Simulation summary

## triclinic Hg3Sb2Br2 in P-1
r²SCAN+rVV10 results
energy above hull: 56 meV/atom
cohesive energy: 1.78 eV/atom
density: 7.10 g/cm³
formation energy with spin-orbit coupling: -0.238 eV/atom

## monoclinic MgGa5 in C2/m
r²SCAN results
unscreened plasma energy of free electrons: 9.55 eV
least unscreened plasma energy over polarisations: 9.15 eV
lowest plasmon: 13.62 eV
plasmonic quality −ε1/ε2 at 633 nm: 1.6
sunlight absorbed by an opaque piece: 12 %
daylight through a 10 nm film: 10 %

## rhombohedral CaMgAg4Zn2 in R-3m
r²SCAN results
unscreened plasma energy of free electrons: 7.06 eV
least unscreened plasma energy over polarisations: 6.23 eV
lowest plasmon: 8.23 eV
plasmonic quality −ε1/ε2 at 633 nm: 3.1
sunlight absorbed by an opaque piece: 18 %
daylight through a 10 nm film: 46 %

## cubic Gd2V2O7 in Fd-3m
HSE06 results
sizes of the largest moments within atomic spheres (Gd): 6.83 μB
sizes of the largest moments within atomic spheres (V): 0.84 μB

## hexagonal YRh2Ir3 in P6/mmm
r²SCAN results
unscreened plasma energy of free electrons: 5.59 eV
least unscreened plasma energy over polarisations: 5.30 eV
lowest plasmon: 9.54 eV
plasmonic quality −ε1/ε2 at 633 nm: 0.49
sunlight absorbed by an opaque piece: 29 %
daylight through a 10 nm film: 18 %

## monoclinic Ag2CuNpO6 in C2/m, Np-237 Moessbauer spectrometry
r²SCAN results
isomer shift against NpAl2 (Np): -75 mm/s

## Rb3AcNb2O8 in P-3m1
r²SCAN results
energy above hull: 21 meV/atom
cohesive energy: 5.75 eV/atom
density: 4.59 g/cm³
formation energy with spin-orbit coupling: -2.794 eV/atom

## monoclinic Li4FeSi2O7 in Cc
r²SCAN+U shifted to the HSE06 gap results
refractive index at 589 nm (at 13° from c): 1.66
refractive index at 589 nm (along b): 1.66
refractive index at 589 nm (at 17° from a): 1.67

## monoclinic Mo2Pd3Pt4 in C2/m
r²SCAN results
mean Bader charge (Mo): 1.22 e
mean Bader charge (Pd): -0.16 e
mean Bader charge (Pt): -0.49 e

## monoclinic Tl3Er2SbS6 in C2/m, Sb-121 Moessbauer spectrometry
r²SCAN+rVV10 results
isomer shift against InSb (Sb): -8.45 mm/s
quadrupole coupling (Sb): 1.16 mm/s
field gradient Vzz (Sb): -2.64 ×10²¹ V/m²
field gradient's asymmetry (Sb): 0.00

## monoclinic Sb2OF8 in C2/m, Sb-121 Moessbauer spectrometry
r²SCAN+rVV10 results
isomer shift against InSb (Sb): 9.48 mm/s
quadrupole coupling (Sb): -8.68 mm/s
field gradient Vzz (Sb): 19.8 ×10²¹ V/m²
field gradient's asymmetry (Sb): 0.82

## Hf2Ta2AlC3 in P63/mmc
r²SCAN results
states at the Fermi level per eV per atom of its element (Hf 5d): 0.20
states at the Fermi level per eV per atom of its element (Ta 5d): 0.57
states at the Fermi level per eV per atom of its element (Al 3p): 0.074
states at the Fermi level per eV per atom of its element (C 2p): 0.23